Computed values

crystal & space group & functional & remark & result \\
\hline
AgAu$_2$In$_2$Sn & P$\bar{4}$m2 & PET-OMAD-S (machine-learned potential) & - & G$_{VRH}$ 7.27 GPa; VRH-averaged elastic modulus E 21.12 GPa; elastic modulus C$_{11}$ 91.59 GPa; elastic modulus C$_{12}$ 62.62 GPa; elastic modulus C$_{13}$ 67.45 GPa; elastic modulus C$_{33}$ 87.97 GPa \\
Ti8Hg & I4/mmm & PET-MAD-S 1.6 (machine-learned potential) & - & G$_{VRH}$ 46.43 GPa; VRH-averaged elastic modulus E 121.2 GPa; elastic modulus C$_{11}$ 183.1 GPa; elastic modulus C$_{12}$ 49.52 GPa; elastic modulus C$_{13}$ 86.35 GPa; elastic modulus C$_{33}$ 123.4 GPa \\
ordered CrSn$_{1.5}$Ge$_{0.5}$ & Amm2 & PET-OMat-S (machine-learned potential) & - & G$_{VRH}$ 54.13 GPa; VRH-averaged elastic modulus E 141.9 GPa; frequency of the highest optical mode at Γ in the computed cell 247.8 cm-1; ΔE$_{mix}$ vs. I4/mmm CrSn$_2$ and I4/mmm CrGe$_2$ 48.35 meV atom⁻¹; ν (Hill average) 0.311; longitudinal sound velocity v$_l$ (polycrystalline) 4.863 km s⁻¹ \\
BaNa$_2$S$_2$ & P$\bar{3}$m1 & PET-MAD-S 1.6 (machine-learned potential) & - & G$_{VRH}$ 23.08 GPa; VRH-averaged elastic modulus E 57.46 GPa; elastic modulus C$_{11}$ 67.08 GPa; elastic modulus C$_{12}$ 21.84 GPa; elastic modulus C$_{13}$ 24.36 GPa; elastic modulus C$_{33}$ 62.73 GPa \\
RuTe$_2$Ti$_6$ & P$\bar{6}$2m & PET-OMat-S (machine-learned potential) & - & G$_{VRH}$ 34.87 GPa; VRH-averaged elastic modulus E 94.83 GPa; elastic modulus C$_{11}$ 156.2 GPa; elastic modulus C$_{12}$ 95.30 GPa; elastic modulus C$_{13}$ 93.07 GPa; elastic modulus C$_{33}$ 141.4 GPa \\
Na2LiAlI4 & I4/mmm & PET-OMat-S (machine-learned potential) & - & G$_{VRH}$ 8.49 GPa; VRH-averaged elastic modulus E 21.48 GPa; elastic modulus C$_{11}$ 31.07 GPa; elastic modulus C$_{12}$ 5.45 GPa; elastic modulus C$_{13}$ 7.68 GPa; elastic modulus C$_{33}$ 33.82 GPa \\
AgInMgS$_3$ & Cm & PET-OMat-S (machine-learned potential) & - & G$_{VRH}$ 15.88 GPa; VRH-averaged elastic modulus E 43.20 GPa; ν (Hill average) 0.360; longitudinal sound velocity v$_l$ (polycrystalline) 4.327 km s⁻¹; transverse acoustic velocity v$_T$ in polycrystalline form 2.025 km s⁻¹; elastic Debye temperature θ$_D$ 233.6 K \\
C$_2$HfSi & R3m & SevenNet-0 (machine-learned potential) & doubtful: the cell is unstable against strain in DFT & G$_{VRH}$ 63.76 GPa; VRH-averaged elastic modulus E 171.6 GPa; elastic modulus C$_{11}$ 320.5 GPa; elastic modulus C$_{12}$ 143.2 GPa; elastic modulus C$_{13}$ 116.2 GPa; elastic modulus C$_{33}$ 280.4 GPa \\
CaY2InO & P4/mmm & SevenNet-0 (machine-learned potential) & - & G$_{VRH}$ 33.28 GPa; VRH-averaged elastic modulus E 86.26 GPa; elastic modulus C$_{11}$ 132.8 GPa; elastic modulus C$_{12}$ 60.49 GPa; elastic modulus C$_{13}$ 38.94 GPa; elastic modulus C$_{33}$ 103.3 GPa \\
Br$_6$CaInMgNa & R3 & MACE-MPA-0 (machine-learned potential) & - & G$_{VRH}$ 9.60 GPa; VRH-averaged elastic modulus E 25.11 GPa; elastic modulus C$_{11}$ 35.67 GPa; elastic modulus C$_{12}$ 18.03 GPa; elastic modulus C$_{13}$ 14.76 GPa; elastic modulus C$_{33}$ 31.00 GPa \\
Cd$_2$HgSeTe$_2$ & P3m1 & Stillinger-Weber (force field) & - & G$_{VRH}$ 20.32 GPa; VRH-averaged elastic modulus E 53.09 GPa; elastic modulus C$_{11}$ 75.07 GPa; elastic modulus C$_{12}$ 31.99 GPa; elastic modulus C$_{13}$ 29.85 GPa; elastic modulus C$_{33}$ 78.23 GPa \\
GeHfO$_8$Sn$_2$ & C2/m & PET-OMAD-S (machine-learned potential) & - & G$_{VRH}$ 98.59 GPa; VRH-averaged elastic modulus E 254.3 GPa; ν (Hill average) 0.290; longitudinal sound velocity v$_l$ (polycrystalline) 6.698 km s⁻¹; transverse acoustic velocity v$_T$ in polycrystalline form 3.644 km s⁻¹; elastic Debye temperature θ$_D$ 536.3 K \\
HfNb$_3$S$_6$ & R$\bar{3}$ & MACE-MPA-0 (machine-learned potential) & - & G$_{VRH}$ 29.34 GPa; VRH-averaged elastic modulus E 73.18 GPa; elastic modulus C$_{11}$ 75.69 GPa; elastic modulus C$_{12}$ 22.45 GPa; elastic modulus C$_{13}$ 35.63 GPa; elastic modulus C$_{33}$ 106.8 GPa \\
Al$_5$As$_2$N$_2$P & R3m & DFT-PBEsol & - & G$_{VRH}$ 37.48 GPa; VRH-averaged elastic modulus E 99.18 GPa; elastic modulus C$_{11}$ 131.4 GPa; elastic modulus C$_{12}$ 65.34 GPa; elastic modulus C$_{13}$ 61.32 GPa; elastic modulus C$_{33}$ 219.8 GPa \\
Al$_2$MgTe$_4$ & R$\bar{3}$m & PET-OMat-S+D3(BJ) (machine-learned potential) & - & G$_{VRH}$ 12.21 GPa; VRH-averaged elastic modulus E 31.85 GPa; elastic modulus C$_{11}$ 65.06 GPa; elastic modulus C$_{12}$ 27.57 GPa; elastic modulus C$_{13}$ 11.42 GPa; elastic modulus C$_{33}$ 33.30 GPa \\
zinc-blende BeSe & F$\bar{4}$3m & DFT-r2SCAN & - & G$_{VRH}$ 56.34 GPa; VRH-averaged elastic modulus E 137.0 GPa; elastic modulus C$_{11}$ 134.5 GPa; elastic modulus C$_{12}$ 53.08 GPa; elastic modulus C$_{44}$ 70.03 GPa; frequency of the highest optical mode at Γ in the computed cell 609.7 cm-1 \\
RbNaLi2S2 & P4mm & PET-OMat-S (machine-learned potential) & - & G$_{VRH}$ 12.84 GPa; VRH-averaged elastic modulus E 32.58 GPa; elastic modulus C$_{11}$ 58.63 GPa; elastic modulus C$_{12}$ 3.81 GPa; elastic modulus C$_{13}$ 13.91 GPa; elastic modulus C$_{33}$ 33.54 GPa \\
ordered LiSe$_{0.75}$S$_{0.25}$ & P3m1 & MACE-MPA-0 (machine-learned potential) & - & G$_{VRH}$ 8.32 GPa; VRH-averaged elastic modulus E 22.57 GPa; elastic modulus C$_{11}$ 42.52 GPa; elastic modulus C$_{12}$ 30.18 GPa; elastic modulus C$_{13}$ 5.61 GPa; elastic modulus C$_{33}$ 68.69 GPa \\
MgAl2Se4 & P-42m & DFT-r2SCAN & - & G$_{VRH}$ 22.45 GPa; VRH-averaged elastic modulus E 57.65 GPa; elastic modulus C$_{11}$ 66.94 GPa; elastic modulus C$_{12}$ 47.50 GPa; elastic modulus C$_{13}$ 29.39 GPa \\
Al$_4$As$_2$PSb & I$\bar{4}$2m & PET-OMat-S (machine-learned potential) & - & G$_{VRH}$ 37.28 GPa; VRH-averaged elastic modulus E 93.87 GPa; elastic modulus C$_{11}$ 99.30 GPa; elastic modulus C$_{12}$ 47.22 GPa; elastic modulus C$_{13}$ 48.36 GPa; elastic modulus C$_{33}$ 97.81 GPa \\
Ca$_4$CuO$_6$Zn & C2/m & SevenNet-l3i5 (machine-learned potential) & - & G$_{VRH}$ 53.39 GPa; VRH-averaged elastic modulus E 136.5 GPa; ν (Hill average) 0.279; longitudinal sound velocity v$_l$ (polycrystalline) 6.504 km s⁻¹; transverse acoustic velocity v$_T$ in polycrystalline form 3.603 km s⁻¹; elastic Debye temperature θ$_D$ 508.7 K \\
CdHg4Se5 & I-4 & N12 & - & G$_{VRH}$ 15.26 GPa; VRH-averaged elastic modulus E 41.25 GPa; elastic modulus C$_{11}$ 62.79 GPa; elastic modulus C$_{12}$ 35.81 GPa; elastic modulus C$_{13}$ 40.86 GPa; elastic modulus C$_{33}$ 57.57 GPa \\
Y3SnSb4 & Pm-3m & vdW-DF2 & doubtful & G$_{VRH}$ 25.73 GPa; VRH-averaged elastic modulus E 65.61 GPa; ν (Hill average) 0.275; longitudinal sound velocity v$_l$ (polycrystalline) 3.886 km s⁻¹; transverse acoustic velocity v$_T$ in polycrystalline form 2.165 km s⁻¹; elastic Debye temperature θ$_D$ 223.8 K \\
Ge$_2$SeSn$_4$Te$_5$ & P3m1 & DFT-r2SCAN & - & G$_{VRH}$ 19.71 GPa; VRH-averaged elastic modulus E 48.61 GPa; elastic modulus C$_{11}$ 78.11 GPa; elastic modulus C$_{12}$ 18.54 GPa; elastic modulus C$_{13}$ 19.20 GPa \\
C$_5$Si$_4$Zr & I$\bar{4}$ & PET-OMAD-S (machine-learned potential) & - & G$_{VRH}$ 85.09 GPa; VRH-averaged elastic modulus E 222.3 GPa; elastic modulus C$_{11}$ 287.3 GPa; elastic modulus C$_{12}$ 134.3 GPa; elastic modulus C$_{13}$ 147.1 GPa; elastic modulus C$_{33}$ 293.8 GPa \\
CdLiO$_2$Rb & P3m1 & MACE-MPA-0 (machine-learned potential) & - & G$_{VRH}$ 25.03 GPa; VRH-averaged elastic modulus E 64.25 GPa; elastic modulus C$_{11}$ 76.68 GPa; elastic modulus C$_{12}$ 27.58 GPa; elastic modulus C$_{13}$ 33.88 GPa; elastic modulus C$_{33}$ 108.8 GPa \\
AlNbO$_4$ & F$\bar{4}$3m & DFT-PBEsol & - & G$_{VRH}$ 20.51 GPa; VRH-averaged elastic modulus E 57.47 GPa; elastic modulus C$_{11}$ 113.9 GPa; elastic modulus C$_{12}$ 87.66 GPa; elastic modulus C$_{44}$ 27.68 GPa \\
Br$_6$KNaSn$_2$ & R3 & PET-OMat-S (machine-learned potential) & - & G$_{VRH}$ 3.22 GPa; VRH-averaged elastic modulus E 8.28 GPa; elastic modulus C$_{11}$ 12.04 GPa; elastic modulus C$_{12}$ 6.08 GPa; elastic modulus C$_{13}$ 3.55 GPa; elastic modulus C$_{33}$ 8.64 GPa \\
GaInLi$_2$Se$_2$Te$_2$ & C2 & PET-OMat-S (machine-learned potential) & - & G$_{VRH}$ 14.05 GPa; VRH-averaged elastic modulus E 36.17 GPa; ν (Hill average) 0.287; longitudinal sound velocity v$_l$ (polycrystalline) 3.264 km s⁻¹; transverse acoustic velocity v$_T$ in polycrystalline form 1.785 km s⁻¹; elastic Debye temperature θ$_D$ 193.4 K \\
AlBiGaP & Pmm2 & DFT-PBEsol & - & G$_{VRH}$ 29.77 GPa; VRH-averaged elastic modulus E 76.34 GPa; ν (Hill average) 0.282; longitudinal sound velocity v$_l$ (polycrystalline) 4.229 km s⁻¹; transverse acoustic velocity v$_T$ in polycrystalline form 2.329 km s⁻¹; elastic Debye temperature θ$_D$ 262.7 K \\
AsB$_6$N$_2$P$_2$Sb & P1 & PET-MAD-S 1.6 (machine-learned potential) & - & G$_{VRH}$ 116.8 GPa; VRH-averaged elastic modulus E 280.2 GPa; ν (Hill average) 0.200; longitudinal sound velocity v$_l$ (polycrystalline) 8.710 km s⁻¹; transverse acoustic velocity v$_T$ in polycrystalline form 5.335 km s⁻¹; elastic Debye temperature θ$_D$ 768.9 K \\
Cl$_2$PbSiSr$_2$ & C2/c & DFT-PBEsol & doubtful: it relaxed to a cell whose proportions differ from the given one's by over 8% & G$_{VRH}$ 7.06 GPa; VRH-averaged elastic modulus E 19.44 GPa; frequency of the highest optical mode at Γ in the computed cell 318.9 cm-1; ΔE$_{mix}$ vs. Immm Sr$_3$SiCl$_2$ and Immm Pb$_3$SiCl$_2$ -157.3 meV atom⁻¹; ν (Hill average) 0.377; longitudinal sound velocity v$_l$ (polycrystalline) 2.849 km s⁻¹ \\